First-principles data

Crystal & Case & Functional & Remark & Result \\
\hline
Mo(NH$_2$)I$_4$_ads + H_ads → Mo(NH$_2$)I$_3$_ads + HI_ads on Mo$_2$N(001) (β phase, Mo/N-terminated) & - & RPBE//rev-vdW-DF2 & this method puts whole depositions too far uphill; the program warned about an electronic state; close to its periodic image, so may depend on the cell's size & reaction energy with each species adsorbed separately 1.08 eV \\
Ru (0001), bare & reaction RuO4 → RuO3* + O* at a full inhibitor layer of butyl(dimethylamino)dimethylsilane (bound by SiMe2(nBu)(NMe2) → SiC8H20N* + ½ H2; 1.9 per nm²), less one molecule per cell,, 1.57 nm² surface unit cell & r²SCAN+rVV10 & not checked against measurements & energy of the adsorbed products relative to the separated reactants -5.57 eV \\
the reaction CH3C(O)CHC(CH2)O* → CH2C(O)CHC(CH2)O* + H* on Mo(321) & - & optB88-vdW//rev-vdW-DF2 & not checked against measurements & reaction energy with each species adsorbed separately -0.36 eV \\
bare AlN(10-10) & etch step *NH2 + *NH → *N + NH3(g) (NH3 forming from NH2 and a neighbouring NH; once the site has reacted with 3 HCl), 0.93 nm² cell & RPBE//r²SCAN+rVV10 & not checked against measurements; the initial surface may have a lower form & reaction energy to the separated products 3.34 eV; reaction energy excluding product desorption 2.60 eV \\
the reaction CHNCHC* → CCHNC* + H* on Co/Si-terminated CoSi(100) & - & RPBE//rev-vdW-DF2 & not checked against measurements & reaction energy with each species adsorbed separately 0.32 eV \\
Al(111) + 3.6 I nm⁻² (terrace) & etch step *AlI2 + *I → AlI3(g) (the Al is an adatom, and takes I from the terrace), surface unit cell of 1.10 nm² & r²SCAN+rVV10 & not checked against measurements; another form of the site takes a further ligand with no barrier & reaction energy to the separated products 1.50 eV; reaction energy excluding product desorption -0.32 eV \\
H$_2$O* + I* -> HI* + OH* step on the Al-terminated θ-CuAl$_2$(001) slab & - & rev-vdW-DF2 & not checked against measurements & reaction energy with each species adsorbed separately 0.48 eV \\
a-HfO$_2$ slab with 6.7 surface OH per nm² & reaction HfCl4 → HfCl3* + Cl* at a full inhibitor layer of butylamine (bound by BuNH2 + OH* → C4H10N* + H2O; 4.2 per nm²), less one molecule per cell,, 1.19 nm² surface unit cell & rev-vdW-DF2//r²SCAN+rVV10 & not checked against measurements; one patch of a glass that a learned potential made & energy of the adsorbed products relative to the separated reactants -1.53 eV \\
bare TiN(100) & reaction Et2S2 → C2H5S* + C2H5S* (Et2S2 = diethyl disulfide), 1.16 nm² cell & rev-vdW-DF2//r²SCAN+rVV10 & not checked against measurements & ΔE$_{rxn}$ (separated reactants → adsorbed products, surface annealed) -2.58 eV \\
the reaction SiCl(CH3)2* → Si(CH3)2* + Cl* on Co(0001) & - & rev-vdW-DF2 & not checked against measurements & reaction energy with each species adsorbed separately -0.41 eV \\
Rh(CH$_2$CHCH$_2$)$_2$* + O* -> Rh(CH$_2$CHCH$_2$)* + CH$_2$CH(CH$_2$)O* on Rh (211) & - & rev-vdW-DF2 & this method puts whole depositions too far uphill & reaction energy with each species adsorbed separately 0.84 eV \\
decomposition of chemisorbed or physisorbed N(CH$_3$)$_2$ to surface-bound CH$_3$NCH$_2$ and H on Ni/Si-terminated NiSi(111) & - & RPBE//rev-vdW-DF2 & not checked against measurements & reaction energy with each species adsorbed separately -0.34 eV \\
F-transfer step from adsorbed CF$_2$C(O)CHC(CF)O to the Cu(111) surface, CF$_2$C(O)CHC(CF)O* → CC(O)CHC(CF$_2$)O* + F* & - & rev-vdW-DF2 & not checked against measurements & reaction energy with each species adsorbed separately -0.28 eV \\
the reaction SiCl* → Cl* + Si* on Ni(111) & - & r²SCAN+rVV10//rev-vdW-DF2 & not checked against measurements & reaction energy with each species adsorbed separately -0.14 eV \\
H-capped silicon (100)-(2×1) surface, one H on each atom of the dimers & reaction Si-H* + RuCpEt(CO)2 → Si-RuEt(CO)2* + CpH (RuCpEt(CO)2 = dicarbonyl(cyclopentadienyl)(ethyl)ruthenium), 1.18 nm² surface unit cell & r²SCAN+rVV10 & not checked against measurements & energy of the adsorbed products relative to the separated reactants 0.60 eV; reaction energy from the separated reactants to the separated products 1.28 eV; product desorption energy 0.67 eV \\
W (110), bare & reaction [C6H13S]* + Mo(CO)6 → [C6H13S]Mo(CO)5* + CO at a full inhibitor layer of hexanethiol (bound by HexSH → C6H13S* + ½ H2; 6.1 per nm²), less one molecule per cell,, 1.48 nm² surface unit cell & optB88-vdW//r²SCAN+rVV10 & not checked against measurements; other bonds change too; the reference layer relaxed to a lower form & energy of the adsorbed products relative to the separated reactants -1.39 eV; reaction energy from the separated reactants to the separated products 0.01 eV \\
the reaction Al(CH3)3I* → Al(CH3)3* + I* on Al-terminated Al3Ta(110) & - & RPBE//rev-vdW-DF2 & this method puts whole depositions too far uphill & reaction energy with each species adsorbed separately -0.27 eV \\
Si$_{30}$B$_8$O$_{72}$ model of borosilicate glass with four B for every 15 Si & reaction Si-O + HF → Si-F + H-O of one molecule with one Si-O bond, 3-bond average, typical sites & r²SCAN+rVV10 & this method missed its lab check on reaction energies; the glass is a bond-switching model & product-state energy with the free molecule plus empty glass as the zero of energy (negative = more stable) 0.08 eV \\
a-SiO$_2$ slab with 4.1 surface OH per nm² & reaction [C2H3O2]* + MoF6 → F* + [C2H3O2]MoF5 at a full inhibitor layer of acetic acid (bound by AcOH + OH* → C2H3O2* + H2O; 3.4 per nm²), 1.45 nm² surface unit cell & rev-vdW-DF2//r²SCAN+rVV10 & not checked against measurements; one patch of a glass that a learned potential made; the slab has a lower form & energy of the adsorbed products relative to the separated reactants -0.61 eV \\
a-Al$_2$O$_3$ slab with 7.2 surface OH per nm² & reaction PCl3 → PCl2(HO)* + Cl* (in which its P-Cl bond parts, with what it took from the surface in brackets), 1.11 nm² surface unit cell & rev-vdW-DF2//r²SCAN+rVV10 & not checked against measurements; a product has no bond to the surface, and might desorb; one patch of a glass that a learned potential made; the slab has a lower form & ΔE$_{rxn}$ (separated reactants → adsorbed products, surface annealed) -1.21 eV \\
elementary step IrCl(CO)$_2$* → IrCl(CO)* + CO* on Ir(111) in the presence of 3.9 preadsorbed CO per nm² & 1.03 nm² surface supercell & optB88-vdW//rev-vdW-DF2 & this method puts whole depositions too far uphill & reaction energy with each species adsorbed separately -0.09 eV \\
amorphous Si$_3$N$_4$ film surface with NH$_2$ and NH site densities of 4.3 and 4.3 nm⁻², respectively & reaction N-H* + Hf(NMe2)4 → N-Hf(NMe2)3* + HNMe2 (Hf(NMe2)4 = tetrakis(dimethylamido)hafnium) at a full inhibitor layer of HCOOH (bound by HCOOH + NH2* → CHO2* + NH3; 4.3 per nm²), less one molecule per cell,, 1.16 nm² surface unit cell & rev-vdW-DF2//r²SCAN+rVV10 & not checked against measurements; its edge-sharing tetrahedra may be unusually reactive; one patch of a glass that a learned potential made; the slab has a lower form & energy of the adsorbed products relative to the separated reactants -0.82 eV \\
surface reaction Ti(N(CH$_3$)$_2$)2Cl$_2$(ads) + Al(CH$_3$)$_2$Cl(ads) → Ti(N(CH$_3$)$_2$)2Cl(ads) + Al(CH$_3$)$_2$Cl$_2$(ads) on aluminum-terminated γ-TiAl(110) & - & rev-vdW-DF2 & this method puts whole depositions too far uphill & reaction energy with each species adsorbed separately 0.28 eV \\
reaction Si3H8* + Cl* → SiH3SiH2SiH2* + HCl* on Si-terminated ZrSi2(021) (axes c < a < b) & - & optB88-vdW//rev-vdW-DF2 & not checked against measurements; a pose with a barely broken bond is lower & reaction energy with each species adsorbed separately 0.65 eV \\